We ran DFT-r2SCAN on the (100) surface of Ru2CoAl3 (space group P4/nmm) (4.1 Å film) (remark: doubtful) and found that its work function φ is 4.62 eV.